{"formula": "BaMg2Sb2", "sg": "I4/mmm", "xc": "r²SCAN", "magnetic moment per atom [μB per atom]": 0.00}